{"compound": "HgZn4S4Te", "space_group": "Imm2", "method": "hybrid DFT (HSE06)", "calculated smallest direct gap [eV]": 1.238}
{"compound": "Sn2SeTe", "system": "sheet", "method": "sX-LDA", "share of 589 nm light that the free film absorbs [%]": 24.18, "share of 193 nm light that the free film absorbs [%]": 7.664}